{"formula": "reactant complex of the gas-phase reaction Ru(C2H5)Cp(CO) + Si(NH2)(OSiH3)3 → RuH(NHSi(OSiH3)3)(C2H5)Cp(CO)", "case": "singlet; second reactant: a molecular model of an amino group on oxide; surface modeled: silicon oxynitride", "xc": "ωB97M-V//ωB97X-D3(BJ)", "remark": "not checked against measurements", "relative enthalpy ΔH at 298 K (isolated reactants taken as zero) [kJ/mol]": -55.9}
{"formula": "pre-reaction complex of the gas-phase protolysis InF₃ + (CH₃)₃CNH₂ → In((CH₃)₃CNH)F₂ + HF", "case": "S = 0", "xc": "r2SCAN-D4//ωB97X-D3(BJ)", "remark": "not checked against measurements", "relative enthalpy ΔH at 298 K (isolated reactants taken as zero) [kJ/mol]": -166.1}
{"formula": "product complex (PC) for the ligand exchange Ta(CH₃)₂F₃(g) + Al(CH₃)₃(g) → Ta(CH₃)₃F₂(g) + Al(CH₃)₂F(g)", "case": "S = 0", "xc": "ωB97M-V//ωB97X-D3(BJ)", "remark": "not checked against measurements", "relative enthalpy ΔH at 298 K (isolated reactants taken as zero) [kJ/mol]": -115.4}
{"formula": "the product complex of the gas-phase protolysis Ni(CH2CHCH2)Cp + PH3 → Ni(CH2CHCH2)(PH2) + CpH", "case": "singlet", "xc": "ωB97M-V//ωB97X-D3(BJ)", "remark": "not checked against measurements", "relative enthalpy ΔH at 298 K (isolated reactants taken as zero) [kJ/mol]": 30.3}